Pb3Zn3Te5Se (Cm) by HSE06 (remark: doubtful: it includes the strain energy of another functional's geometry) → mixing energy relative to PbZnSe<sub>2</sub> and PbZnTe<sub>2</sub> in the R3m structure -5.073 meV/atom
Zn<sub>3</sub>Pb<sub>3</sub>Te<sub>4</sub>Se<sub>2</sub> (P1) by HSE06 (remark: doubtful: it includes the strain energy of another functional's geometry) → mixing energy relative to PbZnSe<sub>2</sub> and PbZnTe<sub>2</sub> in the R3m structure 3.883 meV/atom